Computed values

Q: What does DFT-LDA give for Pb2HfTiO6 (space group P4/mmm) (remark: doubtful)?
A: The directionally averaged hole effective mass (harmonic mean) is 0.448 mₑ.